First-principles data

Compound & Symmetry & Case & Method & Atomic volume [Å^3/atom] \\
\hline
Sc$_2$Ru$_3$Ga & Cmmm, orthorhombic & - & OFR2 & 15.1 \\
strontium orthosilicate & I4/mmm, tetragonal & - & r²SCAN & 12.0 \\
TiPt$_6$Pd & P4/mmm, tetragonal & -1% biaxial strain in the (001) plane & HSE & 14.8 \\
HfPd2Si4V & P4/mmm, tetragonal & - & GGA-PBEsol & 14.1 \\
CaMg$_2$Ga$_2$N$_4$ & Cm, monoclinic & - & GGA-PBEsol & 12.5 \\
Au$_2$AgZn & P4/mmm, tetragonal & at 3 GPa & HSE & 16.3 \\
RuPtO$_4$ & Cmmm, orthorhombic & - & GGA-PBEsol & 10.6 \\
ScRh$_2$PtB & P4/mmm, tetragonal & - & PET-OMat-S (machine-learned potential) & 14.3 \\
Ta$_2$GaB & P6$_3$/mmc, hexagonal & - & HISS+SOC & 14.7 \\
MgNb$_2$Ir$_3$ & P4/mmm, tetragonal & - & BEEF-vdW & 16.0 \\
ordered Ga$_{0.75}$Al$_{0.25}$As$_{0.25}$Sb$_{0.75}$ & P3m1, trigonal & -3% uniaxial strain along [11-20] & r²SCAN+SOC & 27.0 \\
AgPN$_2$ & I$\bar{4}$2d, tetragonal & at 8 GPa & GGA-PBEsol & 10.5 \\
GaBAs$_2$ & R3m, rhombohedral & at 2.5 GPa & HSE & 17.6 \\
In3GaN2As2 & Cm & - & DFT-LDA & 19.3 \\
Lu$_2$AuZn & Pm, monoclinic & - & MACE-MPA-0 (machine-learned potential) & 22.4 \\
LaYCu$_2$Ga$_6$ & Amm2, orthorhombic & - & MACE-MPA-0 (machine-learned potential) & 18.8 \\